At the PET-OMat-S (machine-learned potential) level, Li3CoF6 (R-3, #148) shows a lowest q = 0 optical phonon frequency ν_opt (minus sign if imaginary) of 112.5 cm^-1.
At the PET-MAD-S 1.6 (machine-learned potential) level, InAlN2 (R-3m, #166) shows a lowest q = 0 optical phonon frequency ν_opt (minus sign if imaginary) of 112.3 cm^-1.
At the PET-MAD-S 1.6 (machine-learned potential) level, dhcp Al (P6_3/mmc, #194) (under +1.5% shear between [1-100] and [11-20]) shows a lowest q = 0 optical phonon frequency ν_opt (minus sign if imaginary) of 86.16 cm^-1.
At the DFT-LDA level, La3PbN (Pm-3m, #221) (at p = 1 GPa) shows a lowest q = 0 optical phonon frequency ν_opt (minus sign if imaginary) of 76.67 cm^-1.